DFT results

Q: What does r2SCAN+rVV10 give for non-polar orthorhombic (Pbcn) Hf0.5Zr0.5O2 with C on 3.12% of the anion sites and compensating vacancies on 3.12% of the O sites (stress-free, Hf$_{16}$Zr$_{16}$C$_2$O$_{60}$ SQS supercell, one configuration) (remark: not checked against measurements)?
A: The minimum pseudocubic lattice parameter is 4.961 angstrom, the intermediate pseudo-cubic cell parameter is 5.185 angstrom and the pseudocubic long-axis length is 5.650 angstrom.

Task: estimate the r2SCAN+rVV10 result for Gd-doped antipolar orthorhombic Pbca Hf$_{0.5}$Zr$_{0.5}$O$_2$ with 12.5% Gd on the cation sites and 3.12% charge-compensating O vacancies on the O sites (0% biaxial strain relative to the polar phase's (001) plane, lowest-energy orientation for this phase, one Hf$_{14}$Zr$_{14}$Gd$_4$O$_{62}$ SQS cell) (remark: not checked against measurements).
Answer: minimum pseudocubic lattice parameter 5.087 angstrom, intermediate pseudo-cubic cell parameter 5.130 angstrom and pseudocubic long-axis length 5.267 angstrom

Q: What does PBEsol give for antipolar orthorhombic (Pbca) HfO2 with Sc on 9.38% of the cation sites and V on 9.38% of the cation sites (stress-free, one quasi-random Hf26Sc3V3O64 cell) (remark: not checked against measurements)?
A: The minimum pseudocubic lattice parameter is 4.950 angstrom, the intermediate pseudo-cubic cell parameter is 5.020 angstrom and the pseudocubic long-axis length is 5.184 angstrom.

Task: estimate the r2SCAN result for Si/Ce co-substituted HfO$_2$ (monoclinic, P21/c) with cation fractions of 3.12% and 3.12%, respectively (stress-free, Hf$_{30}$SiCeO$_{64}$ SQS supercell, one configuration) (remark: not checked against measurements).
Answer: minimum pseudocubic lattice parameter 5.120 angstrom, intermediate pseudo-cubic cell parameter 5.153 angstrom and pseudocubic long-axis length 5.339 angstrom

Task: estimate the r2SCAN result for orthorhombic antipolar ZrO$_2$ (space group No. 61, Pbca) containing gallium on 6.25% and vanadium on 6.25% of its cation sites (stress-free, Zr$_{28}$Ga$_2$V$_2$O$_{64}$ SQS supercell, one configuration) (remark: not checked against measurements).
Answer: minimum pseudocubic lattice parameter 5.003 angstrom, intermediate pseudo-cubic cell parameter 5.073 angstrom and pseudocubic long-axis length 5.227 angstrom

Task: estimate the r2SCAN result for monoclinic (P21/c) ZrO2 with Mg on 6.25% of the cation sites and Nb on 12.5% of the cation sites (stress-free, one quasi-random Zr26Nb4Mg2O64 cell) (remark: not checked against measurements).
Answer: minimum pseudocubic lattice parameter 5.119 angstrom, intermediate pseudo-cubic cell parameter 5.196 angstrom and pseudocubic long-axis length 5.305 angstrom

Q: What does r2SCAN give for Ho-doped Pbcn HfO$_2$ (6.25 cat.% Ho) with compensating O vacancies on 1.56% of O sites (stress-free, Hf$_{30}$Ho$_2$O$_{63}$ SQS supercell, one configuration) (remark: not checked against measurements)?
A: The minimum pseudocubic lattice parameter is 4.943 angstrom, the intermediate pseudo-cubic cell parameter is 5.233 angstrom and the pseudocubic long-axis length is 5.715 angstrom.

Task: estimate the PBEsol result for polar orthorhombic (Pca21) ZrO2 with Be on 3.12% of the cation sites and compensating vacancies on 1.56% of the O sites (clamped to the polar phase's (001) plane at +2% biaxial strain, in its own lowest orientation, one quasi-random Zr31BeO63 cell) (remark: not checked against measurements).
Answer: minimum pseudocubic lattice parameter 4.998 angstrom, intermediate pseudo-cubic cell parameter 5.170 angstrom and pseudocubic long-axis length 5.358 angstrom

Q: What does PBEsol give for P42/nmc HfO$_2$ containing 3.12 cation% Al, 3.12 cation% Y and compensating vacancies on 1.56% of O sites (stress-free, Hf$_{30}$AlYO$_{63}$ SQS supercell, one configuration) (remark: not checked against measurements; the tetragonal cell is distorted, and is tetragonal only on average)?
A: The minimum pseudocubic lattice parameter is 5.063 angstrom, the intermediate pseudo-cubic cell parameter is 5.075 angstrom and the pseudocubic long-axis length is 5.173 angstrom.

Task: estimate the r2SCAN+rVV10 result for Ce-doped antipolar orthorhombic Pbca ZrO$_2$ with 6.25% of the cation sites occupied by Ce (+2% biaxial strain relative to the polar phase's (001) plane, lowest-energy orientation for this phase, one Zr$_{30}$Ce$_2$O$_{64}$ SQS cell) (remark: not checked against measurements).
Answer: minimum pseudocubic lattice parameter 4.978 angstrom, intermediate pseudo-cubic cell parameter 5.189 angstrom and pseudocubic long-axis length 5.394 angstrom

Task: estimate the r2SCAN+rVV10 result for monoclinic (P21/c) ZrO2 with Ge on 6.25% of the cation sites and Sn on 6.25% of the cation sites (stress-free, one quasi-random Zr28Ge2Sn2O64 cell) (remark: not checked against measurements).
Answer: minimum pseudocubic lattice parameter 5.122 angstrom, intermediate pseudo-cubic cell parameter 5.133 angstrom and pseudocubic long-axis length 5.369 angstrom

Q: What does LDA give for Mg-doped antipolar orthorhombic Pbca Hf$_{0.5}$Zr$_{0.5}$O$_2$ with 6.25% Mg on the cation sites and 3.12% charge-compensating O vacancies on the O sites (0% biaxial strain relative to the polar phase's (111) plane, lowest-energy orientation for this phase, one Hf$_{15}$Zr$_{15}$Mg$_2$O$_{62}$ SQS cell) (remark: not checked against measurements)?
A: The minimum pseudocubic lattice parameter is 4.968 angstrom, the intermediate pseudo-cubic cell parameter is 5.039 angstrom and the pseudocubic long-axis length is 5.169 angstrom.

Q: What does r2SCAN+rVV10 give for Gd-doped antipolar orthorhombic Pbca Hf$_{0.5}$Zr$_{0.5}$O$_2$ with 6.25% Gd on the cation sites and 1.56% charge-compensating O vacancies on the O sites (+2% biaxial strain relative to the polar phase's (001) plane, lowest-energy orientation for this phase, one Hf$_{15}$Zr$_{15}$Gd$_2$O$_{63}$ SQS cell) (remark: not checked against measurements)?
A: The minimum pseudocubic lattice parameter is 4.956 angstrom, the intermediate pseudo-cubic cell parameter is 5.159 angstrom and the pseudocubic long-axis length is 5.374 angstrom.

Q: What does PBEsol give for vacancy-compensated Gd-doped Pca2₁ HfO$_2$, Gd on 12.5% of cation sites and vacancies on 3.12% of O sites (-2% biaxial strain relative to the polar phase's (111) plane, lowest-energy orientation for this phase, one Hf$_{28}$Gd$_4$O$_{62}$ SQS cell) (remark: not checked against measurements)?
A: The minimum pseudocubic lattice parameter is 5.051 angstrom, the intermediate pseudo-cubic cell parameter is 5.088 angstrom and the pseudocubic long-axis length is 5.203 angstrom.

Q: What does PBEsol give for antipolar Pbca ZrO$_2$ co-doped with 6.25% Sc on the cation sublattice and 3.12% H on the anion sublattice (stress-free, Zr$_{30}$Sc$_2$O$_{62}$H$_2$ SQS supercell, one configuration) (remark: not checked against measurements)?
A: The minimum pseudocubic lattice parameter is 5.018 angstrom, the intermediate pseudo-cubic cell parameter is 5.073 angstrom and the pseudocubic long-axis length is 5.238 angstrom.

Q: What does r2SCAN+rVV10 give for Y-doped antipolar orthorhombic Pbca HfO$_2$ with 6.25% Y on the cation sites and 1.56% charge-compensating O vacancies on the O sites (-3% biaxial strain relative to the polar phase's (001) plane, lowest-energy orientation for this phase, one Hf$_{30}$Y$_2$O$_{63}$ SQS cell) (remark: not checked against measurements)?
A: The minimum pseudocubic lattice parameter is 4.883 angstrom, the intermediate pseudo-cubic cell parameter is 5.087 angstrom and the pseudocubic long-axis length is 5.287 angstrom.

Q: What does r2SCAN+rVV10 give for antipolar orthorhombic (Pbca) HfO2 with N on 1.56% of the anion sites and H on 1.56% of the anion sites (fully relaxed Hf$_{32}$O$_{62}$NH supercell) (remark: not checked against measurements)?
A: The minimum pseudocubic lattice parameter is 4.991 angstrom, the intermediate pseudo-cubic cell parameter is 5.055 angstrom and the pseudocubic long-axis length is 5.218 angstrom.

Q: What does r2SCAN give for vacancy-compensated Gd-doped Pca2₁ HfO$_2$, Gd on 6.25% of cation sites and vacancies on 1.56% of O sites (+1% biaxial strain relative to the polar phase's (001) plane, lowest-energy orientation for this phase, one Hf$_{30}$Gd$_2$O$_{63}$ SQS cell) (remark: not checked against measurements)?
A: The minimum pseudocubic lattice parameter is 5.030 angstrom, the intermediate pseudo-cubic cell parameter is 5.100 angstrom and the pseudocubic long-axis length is 5.320 angstrom.

Task: estimate the r2SCAN+rVV10 result for antipolar orthorhombic (Pbca) ZrO2 with La on 3.12% of the cation sites and Cl on 1.56% of the anion sites (stress-free, one quasi-random Zr31LaO63Cl cell) (remark: not checked against measurements).
Answer: minimum pseudocubic lattice parameter 5.063 angstrom, intermediate pseudo-cubic cell parameter 5.116 angstrom and pseudocubic long-axis length 5.292 angstrom

Q: What does r2SCAN+rVV10 give for Sc-doped antipolar orthorhombic Pbca HfO$_2$ with 6.25% Sc on the cation sites and 1.56% charge-compensating O vacancies on the O sites (+1% biaxial strain relative to the polar phase's (001) plane, lowest-energy orientation for this phase, one Hf$_{30}$Sc$_2$O$_{63}$ SQS cell) (remark: not checked against measurements)?
A: The minimum pseudocubic lattice parameter is 4.963 angstrom, the intermediate pseudo-cubic cell parameter is 5.069 angstrom and the pseudocubic long-axis length is 5.276 angstrom.

Task: estimate the r2SCAN result for Pca2₁ HfO$_2$ (coherent with the (101) plane of the polar phase at +3% biaxial strain, in its own most stable orientation) (remark: not checked against measurements).
Answer: minimum pseudocubic lattice parameter 5.066 angstrom, intermediate pseudo-cubic cell parameter 5.181 angstrom and pseudocubic long-axis length 5.278 angstrom

Q: What does PBEsol give for non-polar orthorhombic (Pbcn) HfO2 with La on 6.25% of the cation sites and compensating vacancies on 1.56% of the O sites, with the dopants filling adjacent cation planes in turn, normal to the polar phase's b axis (fully relaxed Hf$_{30}$La$_2$O$_{63}$ supercell) (remark: not checked against measurements)?
A: The minimum pseudocubic lattice parameter is 4.966 angstrom, the intermediate pseudo-cubic cell parameter is 5.205 angstrom and the pseudocubic long-axis length is 5.639 angstrom.

Q: What does PBEsol give for Eu-doped antipolar orthorhombic Pbca Hf$_{0.5}$Zr$_{0.5}$O$_2$ with 18.8% Eu on the cation sites and 4.69% charge-compensating O vacancies on the O sites (stress-free, Hf$_{13}$Zr$_{13}$Eu$_6$O$_{61}$ SQS supercell, one configuration) (remark: not checked against measurements; the antipolar phase is strongly distorted; a more distorted form of the stress-free antipolar phase is lower)?
A: The minimum pseudocubic lattice parameter is 5.109 angstrom, the intermediate pseudo-cubic cell parameter is 5.147 angstrom and the pseudocubic long-axis length is 5.231 angstrom.

Q: What does PBEsol give for tetragonal (P42/nmc) HfO2 with Y on 3.12% of the cation sites and H on 1.56% of the anion sites (stress-free, one quasi-random Hf31YO63H cell) (remark: not checked against measurements)?
A: The minimum pseudocubic lattice parameter is 5.052 angstrom, the intermediate pseudo-cubic cell parameter is 5.052 angstrom and the pseudocubic long-axis length is 5.169 angstrom.